InGa3P2Sb2 in R3m was studied in PBEsol, where its compression modulus equals 59 GPa.
Within LDA, AsB4N2P in P3m1 is found to have a mean density of states in a window of roughly ±0.2 eV centred on E_F of 0.063 states/eV per atom.